Computed values

cotunnite-type Cl2Sn by r2SCAN+rVV10 -> bulk modulus K 21 GPa [measured: bulk modulus = 31 GPa]
Np3PaRb3S8 [No. 166], neptunium-237 Mössbauer spectra by r2SCAN+rVV10 -> Np isomer shift relative to NpAl2 22 mm/s